Tl3SCl (space group C2/m) / r²SCAN+rVV10 shifted to the HSE06 gap / refractive index n (λ → ∞) 2.90 / ε_∞ 8.43 / n(589 nm) 3.46 / long-wavelength birefringence 0.282 / optical birefringence at 589 nm 0.484 / direct absorption onset at α = 1 μm⁻¹ 1.57 eV
barium platinum tin arsenide (Ba2Pt6SnAs) (space group No. 12) / DFT-r2SCAN / plasma energy ħω_p 3.18 eV / Fermi-surface rms average of v_F 5.36 ×10⁵ m/s / λ × ρ_0 27.7 ×10⁻¹⁶ Ω m² / minimum plasma frequency 2.42 eV / plasma frequency along the direction where it is highest 3.57 eV / product of bulk resistivity and mean free path (ρ_0λ) along the optimal axis 22.2 ×10⁻¹⁶ Ω m²
Pa2O4Se (space group No. 166) / DFT-r2SCAN / Se 4p electron count per atom (filled states) 4.4 / band center ε_4p − E_VBM of occupied Se states -1.73 eV
barium yttrium manganese sulfide (BaYMnS4) (space group No. 2) / DFT-HSE06 / calculated energy band gap 1.19 eV
samarium platinum germanide (SmPt2Ge2) (space group No. 129) / DFT-r2SCAN / total DOS at the Fermi energy calculated with SOC 0.49 per eV per atom
Rb4RhO4 (space group I4/m) / DFT-r2SCAN / energy offset ΔE to the next same-spin valence band 0.26 eV
Y2MgHfO6 (space group P21/c) / DFT-r2SCAN / enthalpy of formation -3.66 eV atom⁻¹
Ag2MnF6 (space group P42/mnm) / DFT-HSE06 / calculated direct gap E_g^dir 2.55 eV
IBr2 (space group No. 2) / r²SCAN+rVV10 / I 5p electron count per atom (filled states) 4.5 / band center ε_5p − E_VBM of occupied I states -2.80 eV / Br 4p electron count per atom (filled states) 5.2 / band center ε_4p − E_VBM of occupied Br states -1.96 eV
Zn4InGaO7 (space group P63/mmc) / DFT-r2SCAN / modulus of the gallium nuclear quadrupole coupling e²Qq/h 18.0 MHz / highest-frequency Ga NQR line 8.99 MHz
ScPd8Cu2 (space group C2/m) / DFT-r2SCAN / plasma energy ħω_p 3.67 eV / Fermi-surface rms average of v_F 3.64 ×10⁵ m/s / λ × ρ_0 15.8 ×10⁻¹⁶ Ω m² / minimum plasma frequency 3.05 eV / plasma frequency along the direction where it is highest 4.01 eV / product of bulk resistivity and mean free path (ρ_0λ) along the optimal axis 12.9 ×10⁻¹⁶ Ω m²
Sc-Co-Pd compound Sc5CoPd4 (space group No. 123) / DFT-r2SCAN / G 45.3 GPa / Young's modulus 120 GPa / negative ratio of transverse to axial strain 0.33 / theoretical density 6.76 g/cm^3 / B 117 GPa / universal anisotropy index A^U 0.03
titanium vanadium boride (TiVB3) (space group No. 63) / DFT-r2SCAN / C11 494 GPa / C12 119 GPa / C13 124 GPa / C22 683 GPa / C23 66.1 GPa / C33 668 GPa
Tl3CeU2Se6 (space group C2/m) / r²SCAN+rVV10 / U 6d electron count per atom (filled states) 2.0 / U 5f electron count per atom (filled states) 3.1 / band center ε_5f − E_VBM of occupied U states -0.37 eV / Se 4p electron count per atom (filled states) 4.5 / band center ε_4p − E_VBM of occupied Se states -3.34 eV
SrB4O7 (space group No. 31) / DFT-r2SCAN / K_0 160 GPa
scandium niobium boride (ScNbB3) (space group No. 63) / DFT-r2SCAN / orbital-resolved DOS at E_F for Sc 3d (eV⁻¹ per Sc atom) 0.54 / orbital-resolved DOS at E_F for Nb 4d (eV⁻¹ per Nb atom) 0.56 / orbital-resolved DOS at E_F for B 2p (eV⁻¹ per B atom) 0.094
lanthanum nickel gallium arsenide (LaNi2GaAs) (space group No. 129) / DFT-r2SCAN / optical dielectric constant (real part, 633 nm) -0.02 / imaginary part of the dielectric function at 633 nm 12
CuMg30MnO32 (space group P4/mmm) / r²SCAN+U / valence band effective density of states N_v at 300 K 4.3e+20 per cm³ / energy offset ΔE to the next same-spin valence band 0.17 eV / depth of the opposite-spin valence-band top below the VBM 0.48 eV
lead nickel plutonium oxide (PbNiPuO6) (space group No. 163) / r²SCAN+U / mean Bader charge on lead atoms 2.19 e / mean Bader charge on nickel atoms 1.37 e / mean Bader charge on plutonium atoms 2.69 e / mean Bader charge on oxygen atoms -1.04 e
cerium cadmium protactinium oxide (CeCdPa2O8) (space group No. 119) / DFT-r2SCAN / electron effective mass in the ab plane 18 m0 / electron effective mass along c 24 m0
nickel aluminum telluride (NiAlTe) (space group No. 160) / r²SCAN+rVV10 / imaginary part of the interband dielectric function at 3 eV 11 / imaginary part of the interband dielectric function at 5 eV 12
Ba-Rh-Au-Sn compound Ba8RhAu2Sn (space group No. 10), tin-119 Mössbauer spectra / DFT-r2SCAN / δ(Sn) relative to CaSnO3 or SnO2 2.16 mm/s / quadrupole splitting ΔE_Q of Sn -1.18 mm/s / principal EFG component V_zz at the Sn site 13.1 ×10²¹ V/m² / EFG asymmetry (Sn) 0.73
Sr2NBr (space group R-3m) / DFT-r2SCAN / modulus of the nitrogen nuclear quadrupole coupling e²Qq/h 0.518 MHz / highest-frequency N NQR line 0.388 MHz / principal EFG component V_zz at the Br site 6.96 ×10²¹ V/m² / EFG asymmetry (Br) 0.00 / modulus of the bromine nuclear quadrupole coupling e²Qq/h 51.9 MHz / highest-frequency Br NQR line 26.0 MHz
gold indium germanide (Au4In3Ge) (space group No. 25) / DFT-r2SCAN / reflectivity at 450 nm 77 % / reflectivity at 550 nm 78 % / reflectivity at 633 nm 79 % / reflectivity at 650 nm 79 %